First-principles data

| crystal | symmetry | system | theory | remark | result |
|---|---|---|---|---|---|
| Na2ZnSnS4 (sodium zinc tin sulfide) | I-42m, no. 121 | - | r2SCANh | - | reflectance at 589 nm 14.00 %; refractive index at 589 nm 2.196; extinction coefficient at 589 nm 0.000; refractive index at 193 nm 2.439; extinction coefficient at 193 nm 1.286 |
| W2Si (tungsten silicide) | P-31m, no. 162 | +2% (0001) biaxial strain, out-of-plane dimension fixed | DFT (r2SCAN) | - | reflectance at 589 nm 51.52 %; refractive index at 589 nm 4.565; extinction coefficient at 589 nm 2.587; refractive index at 193 nm 1.484; extinction coefficient at 193 nm 2.736 |
| Ag5Al6 intermetallic | Immm, no. 71 | - | DFT (PBEsol) | - | reflectance at 589 nm 75.53 %; refractive index at 589 nm 1.970; extinction coefficient at 589 nm 4.836; refractive index at 193 nm 0.883; extinction coefficient at 193 nm 1.462 |
| CaRhO (calcium rhodium oxide) | P4_2/mmc, no. 131 | - | DFT (PBEsol) | doubtful | reflectance at 589 nm 54.17 %; refractive index at 589 nm 1.709; extinction coefficient at 589 nm 2.752 |
| Sn2BiSbSe2S3 | Cm, no. 8 | - | DFT-LDA | - | reflectance at 589 nm 56.19 %; refractive index at 589 nm 3.997; extinction coefficient at 589 nm 3.395; refractive index at 193 nm 1.077; extinction coefficient at 193 nm 1.615 |
| InAlTe2 | Pnma | - | TM | - | reflectance at 589 nm 49.80 %; refractive index at 589 nm 3.398; extinction coefficient at 589 nm 2.781; refractive index at 193 nm 1.033; extinction coefficient at 193 nm 2.366 |
| HfZr2NbO8 | I4/mmm | - | DFT (PBEsol) | doubtful: a missing or small moment may come from starting with too little spin, or none | reflectance at 589 nm 16.01 %; refractive index at 589 nm 2.333; extinction coefficient at 589 nm 0.037; refractive index at 193 nm 2.723; extinction coefficient at 193 nm 1.129 |
| L12 TiPt3 | Pm-3m, no. 221 | uniaxial [110] strain of -1% | DFT (r2SCAN) | - | reflectance at 589 nm 61.67 %; refractive index at 589 nm 5.434; extinction coefficient at 589 nm 3.912; refractive index at 193 nm 1.254; extinction coefficient at 193 nm 1.909 |
| B2 TiRu | Pm-3m, no. 221 | uniaxial [111] strain of -0.5% | DFT (PBEsol) | - | reflectance at 589 nm 61.40 %; refractive index at 589 nm 5.685; extinction coefficient at 589 nm 3.772; refractive index at 193 nm 0.850; extinction coefficient at 193 nm 2.875 |
| SrNbF6 (strontium niobium fluoride) | Fm-3m, no. 225 | uniaxial [110] strain of -3.6% | DFT (r2SCAN) | - | reflectance at 589 nm 2.767 %; refractive index at 589 nm 1.399; extinction coefficient at 589 nm 0.003; extinction coefficient at 193 nm 0.005 |
| CdPbSeTe | P4/nmm | at 4 GPa | DFT (r2SCAN) | doubtful | reflectance at 589 nm 47.18 %; refractive index at 589 nm 4.114 |
| Au6InSn | Cmmm | - | optB88-vdW | - | reflectance at 589 nm 70.92 %; refractive index at 589 nm 1.871; extinction coefficient at 589 nm 4.183; refractive index at 193 nm 1.198; extinction coefficient at 193 nm 1.791 |
| Ti4N5 (titanium nitride) | I4/m, no. 87 | - | DFT (r2SCAN) | - | reflectance at 589 nm 39.99 %; refractive index at 589 nm 3.613; refractive index at 193 nm 2.181; extinction coefficient at 193 nm 1.973 |
| Al4GeO4 | Cmc2_1, no. 36 | - | HSE06+BSE | - | reflectance at 589 nm 13.64 %; refractive index at 589 nm 2.171 |
| NbMo2CrN4 (niobium molybdenum chromium nitride) | P3m1, no. 156 | same cell size and shape as HfMo2CrN4 | DFT (PBEsol) | - | reflectance at 589 nm 57.48 %; refractive index at 589 nm 2.825; extinction coefficient at 589 nm 3.456; refractive index at 193 nm 2.334; extinction coefficient at 193 nm 1.830 |
| IrAlO4 (iridium aluminum oxide) | I4_1md, no. 109 | - | DFT (r2SCAN) | doubtful: two programs disagree under PBEsol | reflectance at 589 nm 28.74 %; extinction coefficient at 589 nm 1.439; extinction coefficient at 193 nm 0.992 |
| CsAgBr2I | I4/mmm, no. 139 | - | DFT-LDA | - | reflectance at 589 nm 7.463 %; refractive index at 589 nm 0.928; extinction coefficient at 589 nm 0.542; refractive index at 193 nm 2.216; extinction coefficient at 193 nm 0.946 |
| CaAg4P2 (calcium silver phosphide) | Cmmm, no. 65 | - | DFT (PBEsol) | - | reflectance at 589 nm 47.94 %; refractive index at 589 nm 2.744; extinction coefficient at 589 nm 2.658; refractive index at 193 nm 1.346; extinction coefficient at 193 nm 1.577 |
| ZrCu2Si (zirconium copper silicide) | P6_3/mmc, no. 194 | - | DFT (PBEsol) | - | reflectance at 589 nm 57.77 %; refractive index at 589 nm 4.139; extinction coefficient at 589 nm 3.576; refractive index at 193 nm 1.640; extinction coefficient at 193 nm 2.475 |
| Bi5GeS4 | I4/m | - | r2SCAN-L | - | reflectance at 589 nm 52.46 %; refractive index at 589 nm 2.784; extinction coefficient at 589 nm 3.018; refractive index at 193 nm 1.122; extinction coefficient at 193 nm 1.602 |
| Cd2ZnS2Se | I4mm, no. 107 | - | DFT (PBEsol) | - | reflectance at 589 nm 33.33 %; refractive index at 589 nm 3.713; extinction coefficient at 589 nm 0.252; refractive index at 193 nm 1.358; extinction coefficient at 193 nm 2.004 |
| RuAl2 intermetallic | I4/mmm, no. 139 | uniaxial [110] strain of +2% | DFT (r2SCAN) | - | reflectance at 589 nm 42.36 %; refractive index at 589 nm 4.541; extinction coefficient at 589 nm 0.900; refractive index at 193 nm 2.313; extinction coefficient at 193 nm 2.556 |
| Hf8SiC3 | R-3m, no. 166 | - | DFT (PBEsol) | - | reflectance at 589 nm 45.61 %; refractive index at 589 nm 2.644; extinction coefficient at 589 nm 2.483; refractive index at 193 nm 2.057; extinction coefficient at 193 nm 1.950 |
| Sr2Pt4Si3 | I-4m2 | - | DFT (PBEsol) | doubtful: the k-mesh, or the interpolation on it, may be too coarse | reflectance at 589 nm 52.11 %; refractive index at 589 nm 2.758; extinction coefficient at 589 nm 2.986 |
| Hf4Si2AsS | P-6m2, no. 187 | - | revTPSS | - | reflectance at 589 nm 51.42 %; refractive index at 193 nm 1.641; extinction coefficient at 193 nm 2.426 |
| Ba2TcO4 (barium technetium oxide) | I4/mmm, no. 139 | - | DFT (PBEsol) | - | reflectance at 589 nm 9.438 %; refractive index at 589 nm 1.879; extinction coefficient at 589 nm 0.100; refractive index at 193 nm 2.634; extinction coefficient at 193 nm 1.133 |
| Mn4NiAl5 intermetallic | P4/mmm, no. 123 | - | DFT (r2SCAN) | - | reflectance at 589 nm 48.80 %; refractive index at 589 nm 2.632; extinction coefficient at 589 nm 2.715; refractive index at 193 nm 1.857; extinction coefficient at 193 nm 2.439 |
| SrPbHf2O6 | Imm2 | +0.75% biaxial strain in the (100) plane | HSE06+BSE | - | reflectance at 589 nm 16.80 %; refractive index at 589 nm 2.389 |
| V2FeC2 (vanadium iron carbide) | Cmc2_1, no. 36 | - | DFT (PBEsol) | - | reflectance at 589 nm 52.21 %; refractive index at 589 nm 3.127; extinction coefficient at 589 nm 3.024; refractive index at 193 nm 1.940; extinction coefficient at 193 nm 2.380 |
| NbIr intermetallic | P4/mmm, no. 123 | uniaxial [001] strain of -1% | DFT (PBEsol) | - | reflectance at 589 nm 55.40 %; refractive index at 193 nm 1.196; extinction coefficient at 193 nm 2.633 |
| V3Mo5 intermetallic | P4/mmm, no. 123 | - | DFT (PBEsol) | - | reflectance at 589 nm 57.33 %; refractive index at 193 nm 0.830 |
| β-AgBiSe2 | - | under 3 GPa pressure | DFT (PBEsol) | - | reflectance at 589 nm 68.74 %; refractive index at 589 nm 6.068; extinction coefficient at 589 nm 5.263; refractive index at 193 nm 1.125; extinction coefficient at 193 nm 1.490 |